crystal, space group, method, density of states within about 0.4 eV of the Fermi energy [states/eV per atom], frequency of the highest optical mode at Γ in the computed cell [1/cm]
LaB2C, R-3m, DFT-PBEsol, 0.303, 1358